crystal & system & method & remark & isotropic ⁶⁷Zn hyperfine coupling [MHz] & principal ⁶⁷Zn hyperfine value (smallest in size) [MHz] & principal ⁶⁷Zn hyperfine value (middle in size) [MHz] & principal ⁶⁷Zn hyperfine value (largest in size) [MHz] \\
\hline
a-GaZnO (Ga:Zn = 5:1) & Zn atom (neighbours O at 1.92, 1.97, 2.03, 2.10 and 2.37 Å; nearest metal Zn at 3.00 Å; 4.25 Å from the defect) at an O vacancy holding two H (charge +1; as unbonded H and H on metal; the missing O was bonded to 3 Ga; nearest metals Ga at 1.7 Å, Ga at 2.1 Å, Ga at 2.5 Å, Ga at 3.0 Å and Ga at 3.4 Å) & HSE06 on r²SCAN geometries & a learned potential made the glass; the isotropic part lacks core polarization; this form is never the stable one in HSE06 & 4.7 & 4.2 & 4.4 & 5.5 \\
amorphous InGaZnO$_{4}$ & Zn atom (neighbours O at 1.94, 1.98 and 2.08 Å; nearest metal In at 2.83 Å; 5.28 Å from the defect) with the most spin in its sphere at an O vacancy holding one H (charge 0; as H on metal; the missing O was bonded to 1 In and 3 Zn; nearest metals Zn at 1.7 Å, Zn at 1.9 Å, Zn at 2.6 Å, In at 2.7 Å and Ga at 3.2 Å) & HSE06 on r²SCAN geometries & not checked against measurements; a learned potential made the glass; the isotropic part lacks core polarization; this form is never the stable one in HSE06 & 389 & 376 & 379 & 411 \\
amorphous Ga-Zn oxide (Ga:Zn = 2:1) & Zn atom (neighbours O at 1.88, 1.92, 2.00 and 2.12 Å; nearest metal Ga at 2.81 Å; 7.08 Å from the defect) at an O vacancy holding one H (charge 0; as H on metal; the missing O was bonded to 2 Ga and 1 Zn; nearest metals Zn at 1.8 Å, Ga at 1.8 Å, Ga at 2.4 Å, Ga at 3.0 Å and Ga at 3.3 Å) & HSE06 on r²SCAN geometries & not checked against measurements; a learned potential made the glass; the isotropic part lacks core polarization; this form is never the stable one in HSE06 & 16.2 & 15.5 & 15.6 & 17.4 \\
a-InZnO (In:Zn = 1:2) & Zn atom (neighbours O at 1.96, 2.01 and 2.06 Å; nearest metal Zn at 2.63 Å; 1.77 Å from the defect) with the most spin in its sphere at an O vacancy (charge +1; the missing O was bonded to 3 Zn; nearest metals Zn at 1.7 Å, Zn at 1.8 Å, Zn at 2.1 Å, Zn at 2.9 Å and Zn at 3.2 Å) & LAK on r²SCAN geometries & not checked against measurements; a learned potential made the glass; it may ionize in a larger cell; the isotropic part lacks core polarization; this form is never the stable one in HSE06 & 287 & 275 & 278 & 308 \\
amorphous Ga-Zn oxide (Ga:Zn = 1:1) & Zn atom (neighbours O at 1.90, 1.97 and 1.99 Å; nearest metal Ga at 2.90 Å; 1.87 Å from the defect) with the most spin in its sphere at an O vacancy (charge +1; the missing O was bonded to 1 Ga and 3 Zn; nearest metals Zn at 1.9 Å, Zn at 1.9 Å, Ga at 2.0 Å, Zn at 2.1 Å and Zn at 3.7 Å) & LAK on r²SCAN geometries & not checked against measurements; a learned potential made the glass; the isotropic part lacks core polarization; this form is never the stable one in HSE06 & 128 & 119 & 121 & 143 \\
a-GaZnO (Ga:Zn = 1:5) & Zn atom (neighbours O at 1.98, 2.02, 2.07 and 2.11 Å; H at 1.78 Å; nearest metal Zn at 2.94 Å; 1.78 Å from the defect) at interstitial H (charge 0; as H on metal; nearest metals Zn at 1.7 Å, Zn at 1.8 Å, Zn at 3.1 Å, Zn at 3.3 Å and Ga at 3.3 Å) & LAK on r²SCAN geometries & a learned potential made the glass; the structure isn't a minimum in HSE06; the isotropic part lacks core polarization; this form is never the stable one in HSE06 & -38.7 & -31.8 & -32.5 & -51.7 \\
amorphous mixed oxide of indium, gallium and zinc in the atomic proportions 1:3:6 & Zn atom (neighbours O at 1.94, 1.94 and 1.97 Å; nearest metal Ga at 2.62 Å; 5.56 Å from the defect) at an O vacancy holding one H (charge 0; as H on metal; the missing O was bonded to 2 Ga and 2 Zn; nearest metals Zn at 1.8 Å, Zn at 2.2 Å, Ga at 2.7 Å, Ga at 3.1 Å and Ga at 3.4 Å) & DFT-r2SCAN & not checked against measurements; a learned potential made the glass; the isotropic part lacks core polarization; this form is never the stable one in HSE06 & 121 & 109 & 118 & 135 \\
amorphous In-Zn oxide (In:Zn = 1:3) & Zn atom (neighbours O at 1.94, 1.99, 2.01 and 2.09 Å; H at 2.18 Å; nearest metal Zn at 2.69 Å; 2.18 Å from the defect) at interstitial H (charge 0; as H on metal; nearest metals Zn at 1.9 Å, Zn at 2.2 Å, Zn at 2.7 Å, Zn at 2.7 Å and Zn at 2.9 Å) & LAK on r²SCAN geometries & a learned potential made the glass; the isotropic part lacks core polarization; this form is never the stable one in HSE06 & -24.7 & -22.2 & -24.4 & -27.4 \\